DFT (r2SCAN) run on Cu [Fm-3m], Ag-F pair (Ag on Cu's site and F on Cu's site), 108-site supercell, 4.14 Å apart, on lattice sites 4.37 Å apart, sharing 2 host neighbours finished: nearest F–Cu separation = 2.21 Å, displacement of F from the ideal lattice site = 0.41 Å